WNi2 (Immm) by r2SCAN-L -> density of states within about 0.2 eV of the Fermi level 0.608 states/eV per atom, mean Fermi velocity 4.101 10⁵ m/s
MoN (P-62m) by SOGGA -> density of states within about 0.2 eV of the Fermi level 0.800 states/eV per atom